formula & case & functional & remark & quadrupole coupling C_Q of ¹⁷O [MHz] \\
\hline
amorphous InGaZnO4 & O atom (bonded to 1 In, 1 Ga and 2 Zn at 1.93 to 2.24 Å), defect-free, quenched sample 6 & LAK on r2SCAN geometries & such values missed their lab check; a learned potential made the glass & -0.80 \\